[r2SCAN+U, at the ground state's structure] La5LuSi12N22 [P4nc]: estimated EC − E_5d(Ce³⁺) = 0.70 eV
[PBEsol, at the ground state's structure] La3Al5O12 garnet: estimated EC − E_5d(Ce³⁺) = 0.27 eV
[r2SCAN+U, at the ground state's structure] Li4CaGd4Mg3Si4O16F8 [P1]: estimated EC − E_5d(Ce³⁺) = 0.69 eV
[r2SCAN+U, at the ground state's structure] CaAl2S4 [Fddd, No. 70]: estimated EC − E_5d(Ce³⁺) = 1.48 eV
[r2SCAN+U, at the ground state's structure] LaCl3 [Cmcm, No. 63]: estimated EC − E_5d(Ce³⁺) = 0.34 eV
[r2SCAN+U, at the ground state's structure] orthorhombic LaLuO3: estimated EC − E_5d(Ce³⁺) = 0.58 eV
[r2SCAN+U, at the ground state's structure] BaLuHO2 [P3221, No. 154]: estimated EC − E_5d(Ce³⁺) = 0.85 eV
[r2SCAN+U, at the ground state's structure] La2SiO3S2 [I4/m, No. 87]: estimated EC − E_5d(Ce³⁺) = 0.27 eV